Hf3ZrV4Ge4 (I4mm)
functional: AM05
remark: doubtful: it includes the strain energy of another functional's geometry
energy of mixing from HfVGe and ZrVGe in the P4/nmm structure: 0.582 meV/atom

SrBaNI (P-3m1)
functional: PET-MAD-S 1.6 (machine-learned potential)
shear modulus (Hill average): 23.51 GPa
Young's modulus (Hill average): 59.10 GPa
elastic constant C11: 69.89 GPa
elastic constant C12: 27.22 GPa
elastic constant C13: 22.55 GPa
elastic constant C33: 80.86 GPa

SnGeSi4 (I-4m2)
functional: PBEsol
bulk modulus: 78 GPa

Al2Se2Te (I41md), -3% strain applied along the [100] axis
functional: r2SCAN
static dielectric constant: 7.6